First-principles data

| formula | space group | functional | mixing energy relative to SrMg2SbBi and SrCd2SbBi in the P3m1 structure [meV/atom] |
|---|---|---|---|
| SrMgCdSbBi | Cm | r2SCAN meta-GGA | -3.705 |